When Nd2AlO3N (I4mm) is calculated with r2SCAN, the refractive indices for light polarised (across c) is 2.343 and the refractive indices for light polarised (along c) is 2.307.

We ran r2SCAN on wurtz-stannite AgCd2GaSe4 and found that its refractive indices for light polarised (along a) is 2.612, its refractive indices for light polarised (along b) is 2.611 and its refractive indices for light polarised (along c) is 2.633.